Calculated properties

cubic Sc7In (#225) was studied in r2SCAN, where its states at the Fermi level equals 0.83 per eV per atom.
orthorhombic Sr10Fe10O29 (#47) was studied in r2SCAN+U, where its states at the Fermi level equals 0.10 per eV per atom.
tetragonal CaLaPd5Ge2 (#123) was studied in r2SCAN, where its states at the Fermi level equals 0.40 per eV per atom.
Within r2SCAN, orthorhombic Dy3Pd2Ga9 (#71) is found to have a states at the Fermi level of 0.17 per eV per atom.